With MACE-MPA-0 (machine-learned potential), we obtain for Si6BiGe5 (P1) (far pair) an interaction energy of the pair (negative for attraction) of -0.269 eV.